DFT results

compound	space group	functional	result
Ag4Ge2Te5	R-3m	r²SCAN+rVV10	number of electrons in occupied 4d states per Ag atom 9.8; normalized first moment of the occupied Ag 4d projected density of states about EF -4.38 eV; number of electrons in occupied 4s states per Ge atom 1.8; normalized first moment of the occupied Ge 4s projected density of states about EF -7.43 eV; number of electrons in occupied 4p states per Ge atom 2.2; number of electrons in occupied 5s states per Te atom 1.8
Ba12P5N2	C2/m	r²SCAN+rVV10	G-modulus 9.0 GPa; Young's modulus 24.7 GPa; Poisson coefficient 0.37; D_calc 4.37 g/cm³; bulk modulus under hydrostatic loading 31.3 GPa; universal anisotropy factor AU 3.7